Calculations on Mo<sub>3</sub>B (No. 63) with LDA yield a TDDFT reflectance at 58.4 nm of 39.7 %, a TDDFT reflectance at 30.4 nm of 4.46 %, an absorption length at 58.4 nm (TDDFT) of 5.7 nm and an absorption length at 30.4 nm (TDDFT) of 5.7 nm.
Calculations on LiCl (Pnma) with r2SCAN yield a TDDFT reflectance at 58.4 nm of 5.3 %, a TDDFT reflectance at 30.4 nm of 0.17 %, an absorption length at 58.4 nm (TDDFT) of 16.5 nm, an absorption length at 30.4 nm (TDDFT) of 531.6 nm and an absorption length ratio L<sub>abs</sub>(30.4 nm)/L<sub>abs</sub>(58.4 nm) of 32.2.
With r2SCAN, we obtain for MoB (Pnma) a TDDFT reflectance at 58.4 nm of 38.3 %, a TDDFT reflectance at 30.4 nm of 1.84 %, an absorption length at 58.4 nm (TDDFT) of 6.0 nm and an absorption length at 30.4 nm (TDDFT) of 9.0 nm.
With LDA, we obtain for ReOsB4 (P-6m2) a TDDFT reflectance at 58.4 nm of 41.9 %, a TDDFT reflectance at 30.4 nm of 1.16 %, an absorption length at 58.4 nm (TDDFT) of 5.6 nm and an absorption length at 30.4 nm (TDDFT) of 32.2 nm.